Simulation summary

Calculations on P-for-Ti substitution at the (131) twin interface in TiSi2 with the C54 structure (substituting on the most compressed Ti site, one solute atom per 0.73 nm², with a the shortest axis and c the longest) with DFT (r2SCAN) (remark: not checked against measurements) yield a segregation energy from substitutional solution in the TiSi2 bulk (negative when the solute is bound) of -0.09 eV.
With ωB97M(2) with measured sublimation enthalpies, we obtain for the reaction Ru(CH2CHCHCH2)(CO)3(g) + 3 CH3OH(g) → Ru(s) + CH2CHCHCH2(g) + 6 HCHO(g) (remark: the same calculation in ωB97M-V missed its lab check) a ΔH_298K for the reaction of 5.20 eV.